With DFT (r2SCAN), we obtain for EuNiSn3 in I4mm a D(E) averaged from about 0.2 eV below to about 0.2 eV above EF of 0.430 states/eV per atom, a degree of spin polarisation around EF of 25.46 % and a maximum site-projected spin moment of 6.526 μB.

With mBEEF, we obtain for TaAg3 in Fm-3m a D(E) averaged from about 0.2 eV below to about 0.2 eV above EF of 0.414 states/eV per atom and an average electron speed at the Fermi level of 4.696 10⁵ m/s.